Calculated properties

Formula & System & Functional & Remark & Result \\
\hline
thermally driven ALD of CoSi2 on (111)-oriented, Si-terminated CoSi2 with Co(MeNC(Me)NMe)2 pulsed first, Si2Cl6 second and H2 third & doses: 10 Pa for 2 s then 100 Pa for 10 s then 100 Pa for 10 s, with 5 s purges, Me-amd: N,N'-dimethylacetamidinate & a mean-field microkinetic model on r²SCAN+rVV10//rev-vdW-DF2 (worse than guessing on published processes) & this model missed its lab check; growth from the precursor alone may be false; the precursor already loosens a ligand as it lands; the model has no sink for the precursor's carbon, so any that stays limits growth; the precursor may be bound too weakly, as this method favours another spin; no growth of CoSi2; that may be false, as this functional puts deposition too far uphill & net growth per cycle (GPC) of Co at 100 °C 0.017 atoms/nm² \\
thermal ALD of CoSi on Co/Si-terminated CoSi(100) from CoCp2, then SiHCl3, then H2 & doses: 10 Pa for 2 s then 100 Pa for 10 s then 100 Pa for 10 s, with 5 s purges & a mean-field microkinetic model on RPBE//rev-vdW-DF2 (worse than guessing on published processes) & this model missed its lab check; growth from the precursor alone may be false; the model has no sink for the precursor's carbon, so any that stays limits growth; some by-products' volatility is assumed; no growth of CoSi; that may be false, as this functional puts deposition too far uphill & net growth per cycle (GPC) of Co at 100 °C 0.00 atoms/nm²; net growth per cycle (GPC) of Si at 100 °C 0.00 atoms/nm²; net growth per cycle (GPC) of Co at 200 °C 0.00 atoms/nm²; net growth per cycle (GPC) of Si at 200 °C 0.00 atoms/nm²; net growth per cycle (GPC) of Co at 300 °C -0.022 atoms/nm²; net growth per cycle (GPC) of Si at 300 °C -0.022 atoms/nm² \\
thermal ALD of Co on Co(0001) from Co(Me-amd)2, then AlH3(N(CH3)3) & doses: 10 Pa for 2 s then 100 Pa for 10 s, with 5 s purges, Me-amd: N,N'-dimethylacetamidinate & a mean-field microkinetic model on rev-vdW-DF2 (worse than guessing on published processes) & this model missed its lab check; the model has no sink for the precursor's carbon, so any that stays limits growth; saturation is unsure, as dense layers rebuild the surface; the cycles deposit an excess of the co-reactant's metal, with solid AlN favoured; the co-reactant alone keeps depositing its own metal & net growth per cycle (GPC) of Co at 100 °C 0.00 atoms/nm²; net growth per cycle (GPC) of Co at 200 °C 0.00 atoms/nm² \\